Simulation summary

Calculations on MgNi3F8 (R-3m) (T = 600 K) with r²SCAN+U+rVV10 yield a frequency below which heat is carried in 100 nm grains (50%) of 99 cm-1 and a frequency below which heat is carried in 100 nm grains (90%) of 231 cm-1.

Calculations on ZnH2Se2O8 (P2_1/c) (T = 300 K) with DFT (r2SCAN) yield a frequency below which heat is carried in 100 nm grains (50%) of 48 cm-1 and a frequency below which heat is carried in 100 nm grains (90%) of 203 cm-1.

Calculations on Ba2UO2(PO4)2 (P-1) (T = 300 K) with DFT (r2SCAN) yield a frequency below which heat is carried in 100 nm grains (50%) of 35 cm-1 and a frequency below which heat is carried in 100 nm grains (90%) of 171 cm-1.

Calculations on Sr6ScGa(BO3)6 (R-3) (at 600 K) with DFT (r2SCAN) yield a frequency below which heat is carried in 100 nm grains (50%) of 60 cm-1 and a frequency below which heat is carried in 100 nm grains (90%) of 209 cm-1.